Simulation summary

crystal; symmetry; case; functional; remark; surface energy per unit area [J/m²]; observed
CaMgC4; Cm; (010) surface, 5.5 Å film; PBEsol+D3; doubtful: it includes the strain energy of another functional's geometry; 0.77; -
NaMo3S3; P63/m; (0001) surface, 11.1 Å film; SevenNet-0+D3(BJ) (machine-learned potential); -; 1.24; -
β-Ag2Te(010) surface; -; 6.6 Å film; PBEsol; -; 0.31; -
orthorhombic Au2SnTe3(100) surface; Imm2; 4.6 Å film; PBE; doubtful: it includes the strain energy of another functional's geometry; 0.16; -
monoclinic Sr2CN2Cl2(010) surface; C2/m; 8.5 Å film; PET-OMat-S (machine-learned potential); -; 0.40; -
B2 RuTi; Pm-3m; (110) surface, 8.7 Å film; PBE; -; 2.55; -
fcc Co(001) surface; -; 10.4 Å film; MACE-MPA-0 (machine-learned potential); -; 2.61; Co (Fm-3m): mean surface energy 1.95 J/m² (solid at melting point)
zinc-blende AlP(110) surface; F-43m; 7.8 Å film; TPSS; doubtful: it includes the strain energy of another functional's geometry; 0.91; -
half-Heusler LuNiSb(110) surface; -; 8.7 Å film; optB88-vdW; doubtful: it includes the strain energy of another functional's geometry; 1.44; -
β-HgS; F-43m; (110) surface, 12.5 Å film; PBEsol; -; 0.25; -
orthorhombic HfWO4(100) surface; Pmn21; 6.1 Å film; PET-MAD-S 1.6 (machine-learned potential); -; 1.23; -
rhombohedral AuSbTe2(11-20) surface; R3m; 6.2 Å film; MACE-MPA-0 (machine-learned potential); -; 0.32; -
cubic Al2Ru(110) surface; Fm-3m; 12.2 Å film; LDA; -; 1.73; -
NbVN2; P-6m2; (11-20) surface, 4.3 Å film; PET-MAD-S 1.6 (machine-learned potential); -; 3.19; -
body-centered cubic Mo(110) surface; -; 11.1 Å film; r2SCAN; doubtful: it includes the strain energy of another functional's geometry; 3.05; Mo (Im-3m): mean surface energy 1.96 J/m² (solid at melting point)
rhombohedral HfNb2VC4(11-20) surface; R3m; 7.9 Å film; r2SCAN; -; 3.24; -
orthorhombic PdNiSi2(010) surface; Pmc21; 5.8 Å film; PBEsol; -; 2.02; -
trigonal PtSeTe(11-20) surface; P3m1; 5.9 Å film; PBE; -; 0.67; -
monoclinic Al2B2N3P(010) surface; Cm; 5.4 Å film; r2SCAN; doubtful: it includes the strain energy of another functional's geometry; 0.99; -
rhombohedral GaAlO3(11-20) surface; R3c; 4.9 Å film; PBE+D3(BJ); doubtful: it includes the strain energy of another functional's geometry; 1.90; -
bcc Li(110) surface; -; 9.7 Å film; SevenNet-0 (machine-learned potential); -; 0.27; -
tetragonal AuNiSn(001) surface; I4/mmm; 6.3 Å film; PBEsol; -; 0.76; -
tetragonal ScInN2(110) surface; P4/mmm; 11.3 Å film; PBE; doubtful: it includes the strain energy of another functional's geometry; 0.76; -
monoclinic In3Al2GaN6(010) surface; Cm; 5.0 Å film; MACE-MPA-0 (machine-learned potential); -; 1.50; -
alpha-CdSO4(100) surface; Pmn21; 13.0 Å film; PBE+D3; doubtful: it includes the strain energy of another functional's geometry; 0.53; -
orthorhombic GeSiO4(100) surface; Cmmm; 12.1 Å film; SCAN; doubtful: it includes the strain energy of another functional's geometry; 1.38; -
La2Ni2Ga3Al; Cmmm; (100) surface, 10.6 Å film; MACE-MPA-0 (machine-learned potential); -; 1.12; -
rhombohedral InAlO3(11-20) surface; R3c; 10.2 Å film; LDA; -; 1.61; -
orthorhombic PdSe2(100) surface; -; 9.5 Å film; PET-MAD-S 1.6 (machine-learned potential); -; 0.25; -
Ti2HfCN2; I4/mmm; (110) surface, 8.8 Å film; PBE; doubtful: it includes the strain energy of another functional's geometry; 1.26; -
tetragonal Li2ScInO4(100) surface; I-4m2; 8.5 Å film; PBE; doubtful: it includes the strain energy of another functional's geometry; 0.68; -
SnSi2CGe2; Imm2; (010) surface, 3.9 Å film; PBEsol+D3(BJ); doubtful: it includes the strain energy of another functional's geometry; 1.04; -